Computed values

1. hexagonal-diamond germanium (P6_3/mmc): r2SCAN ρ 5.28 g/cm3, E_coh 3.86 eV per atom [lab value: Ge (Fd-3m): density = 5.3 g/cm³ (grey-white form); Ge (diamond, Fd-3m): cohesive energy = 3.9 eV per atom]
2. Ca2Fe2TaN5 (R-3m): r2SCAN formation enthalpy -0.72 eV per atom
3. rhombohedral Mo2SiO5 (R-3c): r2SCAN magnetic moment 0.00 Bohr magnetons per atom
4. TaPd2Ge3 (Pnma): r2SCAN formation enthalpy -0.26 eV per atom
5. monoclinic Fe2ScSbS5 (P2_1/m): r2SCAN+rVV10 calculated VBM–CBM gap 0.00 eV
6. monoclinic CaGdTiNbO6 (Cc): r2SCAN maximum local magnetic moment 6.80 μB, magnetization 0.49 T, magnitude of the spin polarization at the Fermi level 99 %, ferromagnetic stabilization energy relative to the lowest competing magnetic order -29 meV per magnetic atom
7. monoclinic KLi2(OH)3 (P2_1/m): r2SCAN+rVV10 ρ 2.09 g/cm3, energy relative to the most stable decomposition products -25 meV atom⁻¹, E_coh 3.82 eV per atom
8. tetragonal CaTa2Ni4 (I4/mmm): r2SCAN mean atomic volume 15.3 A^3/atom
9. tetragonal Fe2Rh3Be4Si (P4/mmm): r2SCAN ρ 7.68 g/cm3, energy relative to the most stable decomposition products 154 meV atom⁻¹, E_coh 4.99 eV per atom, density of states at the Fermi level 0.33 per eV per atom
10. Mg2Pd2H (Cmce), (110) surface: PBEsol E_surf 1.16 J/m²
11. orthorhombic YGa3N4 (Pmn2_1): r2SCAN mean atomic volume 12.7 A^3/atom
12. monoclinic Cu4GeO4 (C2/m): r2SCAN (remark: the magnetic order is undecided) maximum local magnetic moment 0.65 μB, magnetization 0.12 T, magnitude of the spin polarization at the Fermi level 14 %, ferromagnetic stabilization energy relative to the lowest competing magnetic order 0.0 meV per magnetic atom
13. rhombohedral CoSnF7 (R-3): r2SCAN+U+rVV10 mean atomic volume 12.4 A^3/atom
14. monoclinic NaMnMoO5 (Cm): r2SCAN+U (remark: the magnetic order is undecided) maximum local magnetic moment 3.29 μB, magnetization 0.42 T
15. tetragonal Mn2CoAl2Ge (P4/mmm): r2SCAN formation enthalpy -0.26 eV per atom
16. tetragonal Ti2FeRh4AlB2 (P4/mbm): r2SCAN formation enthalpy -0.83 eV per atom
17. tetragonal BaY2Mg2C3 (P4mm): r2SCAN mean atomic volume 23.7 A^3/atom
18. (21-31)-oriented rhombohedral Bi3ZrIr4O14 surface (R-3m): PBEsol E_surf 1.25 J/m²
19. Ag5Au3Si2 (Cmcm): r2SCAN magnetic moment 0.00 Bohr magnetons per atom
20. monoclinic HfP2Se6 (C2): r2SCAN+rVV10 calculated Eg (direct) 1.98 eV
21. orthorhombic boron oxide (Cmc2_1): diffusion Monte Carlo on cohesion (with LDA's fixed nodes) cohesive energy E_coh from diffusion quantum Monte Carlo 6.67 eV per atom [lab value: B2O3 (phase not stated): cohesive energy = 3145.7 kJ/mol, or 6.5206 eV per atom (298 K, enthalpy of atomisation at 298.15 K)]
22. rhombohedral Sn2Sb3 (R-3m): r2SCAN+rVV10 ρ 6.99 g/cm3, E_coh 3.04 eV per atom, density of states at the Fermi level 0.479 per eV per atom
23. Sn2MoO4 (P21/c): r2SCAN+rVV10 formation enthalpy -1.71 eV per atom
24. orthorhombic Sn2Ge (Cmcm): r2SCAN ρ 5.56 g/cm3, energy relative to the most stable decomposition products 30 meV atom⁻¹, E_coh 3.44 eV per atom, density of states at the Fermi level 0.01 per eV per atom
25. Nb4MoN3 (I4mm): r2SCAN ρ 8.56 g/cm3, energy relative to the most stable decomposition products 122 meV atom⁻¹, E_coh 6.66 eV per atom, density of states at the Fermi level 0.29 per eV per atom
26. orthorhombic V3B4 (Immm): r2SCAN+DMFT at 600 K with a fixed double counting magnetic-ion PDOS normalized to the total DOS at the poorer DMFT gap edge (0 when the gap is absent or determined by a wide band) 0.00 %
27. monoclinic Bi2ZrO5 (C2): r2SCAN+rVV10 magnetic moment 0.00 Bohr magnetons per atom
28. tetragonal TaFe2Rh (P4/mmm): PET-OMat, harmonic, on a structure that the potential relaxed and DFT didn't minimum optical mode frequency at Γ from a machine-learning force field (MLFF, imaginary modes negative) 34 cm^-1, highest Γ-point phonon frequency without LO-TO splitting (machine-learning potential) 296 cm^-1, minimum phonon frequency over cell-doubling q-points with a machine-learned interatomic potential (negative values denote imaginary frequencies) 16 cm^-1, largest imaginary phonon frequency from a machine-learning potential (given as negative, 0 if none) 0 cm^-1, MLIP maximum phonon frequency 300 cm^-1, average phonon frequency from a machine-learning interatomic potential 173 cm^-1
29. Sm2Nb2O7 (R3m): r2SCAN mean atomic volume 12.8 A^3/atom
30. AuScHfO5 (P21): r2SCAN magnetic moment 0.00 Bohr magnetons per atom
31. Ge2Sb4Se3 (R-3m), start: HSE06: G0W0 from HSE06 with spin-orbit coupling G0W0 class margin 0.48 eV, E_inv (G0W0, negative for inverted bands) -0.48 eV, lasting inversion energy from one-shot GW 0.00 eV
32. cubic Mn6MoReN8 (F-43m): r2SCAN compression modulus 125 GPa